Calculated properties

Task: estimate the r²SCAN result for In₃B₃PSb₅ (Pmm2, orthorhombic) (remark: doubtful).
Answer: refractive index at 193 nm 0.713

Task: estimate the rev-vdW-DF2 result for VPt3Se6Te2 (P3m1) (+1% uniaxial strain along [11-20]) (remark: doubtful: the cells may differ in a second way, such as a distortion that only some of them made, so their differences needn't come from the stated change).
Answer: density of states N(E) averaged over approximately E_F ± 0.4 eV 0.477 states/eV per atom